DFT results

| Compound | Space group | System | Theory | Remark | Result |
|---|---|---|---|---|---|
| AlGa3Te10 | P1 | - | r2SCAN+D3(BJ) | - | reciprocal of the direction-averaged inverse hole effective mass 0.309 m₀; alloy formation enthalpy from the C2/m parent compounds Al2Te5 and Ga2Te5 0.719 meV per atom |
| InAl2B2As5 | Cm | - | SevenNet-0+D3(BJ) (machine-learned potential) | - | heat of formation -0.07 eV/atom |
| orthorhombic WAs2 | Cmc2_1 | - | PET-OMat-S (machine-learned potential) | - | polycrystalline shear modulus in the Voigt-Reuss-Hill approximation 92.82 GPa; E_Hill 229.7 GPa; Poisson's ratio from the Hill-averaged bulk and shear moduli 0.237; polycrystalline longitudinal elastic wave velocity v_l 5.043 km s⁻¹; S-wave velocity of the polycrystalline material 2.959 km s⁻¹; Debye temperature from elastic constants 376.7 K |
| orthorhombic TaNb2WS8 | Pmm2 | Br replacing S (next to 1 Nb and 2 Ta), 1 in 16 | DFT (PBEsol) | doubtful: it includes the strain energy of another functional's geometry | substitution energy -0.38 eV |
| monoclinic NbTe2 | - | Mg replacing Nb (site 2 of 2), 1 in 9 | HSE06 hybrid DFT | - | mean density of states in a window of roughly ±0.4 eV centred on E_F 0.377 states/eV per atom |
| triclinic Mg10Zn2Sc | P1 | close pair | DFT (PBEsol) | - | mean density of states in a window of roughly ±0.4 eV centred on E_F 0.423 states/eV per atom; energy change ΔE on forming the pair from isolated defects 0.123 eV |
| monoclinic SrCa4Au2 (100) surface | P2_1/m | 7.6 Å film | AM05 | - | electron work function 2.06 eV |
| beta-WB | Cmcm | Al replacing B, 1 in 14 | r2SCAN meta-GGA | - | cell length a 3.184 Å; length of lattice vector b 8.521 Å; lattice parameter c 3.148 Å; doped-site bond distance d_avg, averaged over the 2 nearest neighbours 2.094 Å; relative change in mean atomic volume 3.225 % |
| orthorhombic AuAlS2 | Ibam | - | DFT-LDA | doubtful: it includes the strain energy of another functional's geometry | heat of formation -0.75 eV/atom |
| monoclinic Ca3Zn2As4 (010) surface | C2/m | 4.1 Å film | r2SCAN meta-GGA | - | average distance from each atom to its closest neighbor 2.572 Å; slab thickness between the outermost nuclei 2.315 Å; shortest nearest-neighbor distance 2.416 Å |
| HfGeO4 | P-421m | Ga substituting for Ge, 1 in 4 | r2SCAN meta-GGA | - | substitution energy 1.10 eV |
| tetragonal TaCu2Zn3 | P4/mmm | - | DFT (PBEsol) | - | mean density of states in a window of roughly ±0.4 eV centred on E_F 0.347 states/eV per atom |